[HSE] W2Ti2C3 [R3m], point defect V_C^{0} (next to 6 Ti), 28 atoms/cell (remark: doubtful: the average over energy may be far from the value at the Fermi level itself, and can even change the other way): N(E) within ~0.4 eV of EF = 0.319 states/eV per atom
[OFR2] Sn3Au2 [R-3c], point defect Pt_Au, substitution level 1/12: N(E) within ~0.4 eV of EF = 0.450 states/eV per atom
[HISS] TiWMo2Co12 [P-6m2], Pb substituting for Mo, 1 in 6: N(E) within ~0.4 eV of EF = 0.281 states/eV per atom
[HISS] AlAg5 [Cmmm], point defect V_Ag^{0} (site 3 of 3), 36 atoms/cell: N(E) within ~0.4 eV of EF = 0.250 states/eV per atom
[HSE] Ga5AuTi6 [Immm], point defect Sc_Ti (next to 2 Au, 6 Ga and 4 Ti), substitution level 1/18: N(E) within ~0.4 eV of EF = 0.589 states/eV per atom
[HSE] Rh4RuV3 [Amm2], point defect Mn_V (site 1 of 3), substitution level 1/12 (remark: doubtful: the cells may be in different spin or electronic states, so their differences needn't come from the stated change): N(E) within ~0.4 eV of EF = 0.477 states/eV per atom, net spin magnetization integrated over the cell = 16.62 μ_B
[r²SCAN] Si6CGe5 [Pm], neutral C interstitial, 24-atom cell (remark: doubtful: the average over energy may be far from the value at the Fermi level itself, and can even change the other way): N(E) within ~0.4 eV of EF = 0.085 states/eV per atom
[GGA-PBEsol] Nb3B4 [C2/m], Ta substituting for Nb (7-fold site), 1 in 15: N(E) within ~0.4 eV of EF = 0.295 states/eV per atom
[r2SCAN+SOC] Ga4YLaCa2SiGe3 [Cm]: N(E) within ~0.4 eV of EF = 0.332 states/eV per atom
[GGA-PBEsol] MoTa5N6 [P-6], point defect P_N, with 5.56% phosphorus: N(E) within ~0.4 eV of EF = 0.312 states/eV per atom
[r²SCAN] CuNb6P2 [P-62m]: N(E) within ~0.4 eV of EF = 0.725 states/eV per atom, C11 = 147.2 GPa, C12 = 323.1 GPa, C13 = 143.8 GPa, C33 = 291.6 GPa, C44 = 91.26 GPa
[LDA+SOC] Al4Fe8U [C2/m], point defect Al_Fe^{0} (site 1 of 2), 26 atoms/cell (remark: doubtful): N(E) within ~0.4 eV of EF = 1.222 states/eV per atom, net spin magnetization integrated over the cell = 17.02 μ_B, largest atomic spin magnetic moment = 1.656 μ_B, largest absolute orbital contribution to an atom's magnetic moment = 0.550 μ_B
[optB86b-vdW] Sn5InY8 [I-4], point defect Y_i^{0}, 28 atoms/cell (remark: doubtful: the average over energy may be far from the value at the Fermi level itself, and can even change the other way): N(E) within ~0.4 eV of EF = 0.659 states/eV per atom
[HISS] Pt3NbCa2Ge4 [C222], point defect Si_Ge (site 3 of 3), substitution level 1/12: N(E) within ~0.4 eV of EF = 0.325 states/eV per atom
[AM05] HfScN2 [R-3m], point defect V_Hf^{0}, 28 atoms/cell: N(E) within ~0.4 eV of EF = 0.160 states/eV per atom
[HSE] Ga3Cu8Ca3 [P-1], point defect V_Cu^{0} (next to 3 Ca, 3 Cu and 4 Ga), 28 atoms/cell: N(E) within ~0.4 eV of EF = 0.348 states/eV per atom
[GGA-PBEsol] V2Ti2ZrN5 [R-3m], point defect S_N (next to 6 V), substitution level 1/20: N(E) within ~0.4 eV of EF = 0.469 states/eV per atom, spin polarisation in the vicinity of the Fermi level = -0.50 %, net spin magnetization integrated over the cell = 0.755 μ_B, largest atomic spin magnetic moment = 0.469 μ_B
[mBEEF] Zr4Hf3N7 [R3], point defect V_Zr^{0} (site 1 of 2), 28 atoms/cell: N(E) within ~0.4 eV of EF = 0.237 states/eV per atom
[BLYP] Rh2FeS4 [I4_1/amd]: N(E) within ~0.4 eV of EF = 0.624 states/eV per atom
[mBEEF] NiCo4Nb [F-43m], point defect Hf_Nb, substitution level 1/4: N(E) within ~0.4 eV of EF = 0.931 states/eV per atom, spin polarisation in the vicinity of the Fermi level = -54.95 %, largest atomic spin magnetic moment = 1.626 μ_B
[GGA-PBEsol] Co2N [Pbcn], point defect V_N^{0}, 24 atoms/cell: N(E) within ~0.4 eV of EF = 1.121 states/eV per atom, spin polarisation in the vicinity of the Fermi level = -28.17 %, net spin magnetization integrated over the cell = 5.849 μ_B, largest atomic spin magnetic moment = 0.933 μ_B
[optB88-vdW] NiCrCaAs2 [I-4m2], point defect W_Cr, substitution level 1/5: N(E) within ~0.4 eV of EF = 0.584 states/eV per atom, spin polarisation in the vicinity of the Fermi level = 22.81 %, net spin magnetization integrated over the cell = 9.398 μ_B, largest atomic spin magnetic moment = 2.424 μ_B
[TASK] ZnTi3N [P6_3/mmc], point defect O_N, substitution level 1/6: N(E) within ~0.4 eV of EF = 0.374 states/eV per atom
[GGA-PBEsol] Zr2Ta3C5 [R-3m]: N(E) within ~0.4 eV of EF = 0.281 states/eV per atom, VRH shear modulus G = 211.6 GPa, Young's modulus (Voigt–Reuss–Hill average) = 513.9 GPa, C11 = 568.4 GPa, C12 = 148.7 GPa, C13 = 180.6 GPa